Computed values

compound, space group, functional, result
Ca3Cu2O4Cl2, I4/mmm, r2SCAN+U, enthalpy of formation -2.26 eV/atom
B2 ClNa, Pm-3m, r2SCAN, avg. Bader vol. (Na) 9.6 Å³; avg. Bader vol. (Cl) 31.8 Å³